Simulation summary

[RPBE//rev-vdW-DF2] reaction Al(CH3CH(CH2)CH3)(N(CH3)2)* → Al(N(CH3)2)* + CH3CH(CH2)CH3* on Al-terminated D023-ZrAl3(110): activation energy from the adsorbed reactant = 0.86 eV
[rev-vdW-DF2] the reaction SiH(CH3)3* → Si(CH3)3* + H* on Ru(0001) precovered with 9.8 O per nm², 1.02 nm² cell (remark: this method missed its lab check on clean surfaces' barriers): activation energy from the adsorbed reactant = 0.27 eV